Simulation summary

We ran OFR2 on Cr3Mo3Ge2 (space group R32) (remark: doubtful: it includes the strain energy of another functional's geometry) and found that its energy of mixing from Cr3Ge and Mo3Ge in the Pm-3n structure is 44.02 meV/atom.